clean m-HfO2(001), surface Hf atom (bonded to 5 O, and to O of the adsorbate; 0.8 Å below the adsorbate-free surface's top heavy atom) beside intact adsorbed N2O, 0.95 nm⁻² coverage by r2SCAN ΔSCF on r2SCAN+rVV10 geometries (remark: its lab check passed, but had no case like this; the surface is metastable, as it has a lower form; its calibration, in a metal, may not carry over; less sure for a transition metal in a compound) → Hf 4f7/2 binding energy (referenced to the vacuum level of the adsorbate-free surface, calibrated to one measured line) 22.18 eV